Computed values

| crystal | system | method | remark | long-range migration barrier from the deepest site (charge +1) [eV] |
|---|---|---|---|---|
| interstitial H in amorphous InGaZnO4 (cooled at 270 K/ps) | 168-atom sample no. 8 | HISS | a learned potential made the glass; the activation energy is too high, to judge by measurements | 1.06 |
| interstitial H in non-crystalline Sn-Zn oxide of metal ratio Sn:Zn = 1:1 | realization no. 3 of the 155-atom cell | DD-PBE0 | a learned potential made the glass; the activation energy is too high, to judge by measurements on In-Ga-Zn oxides | 1.16 |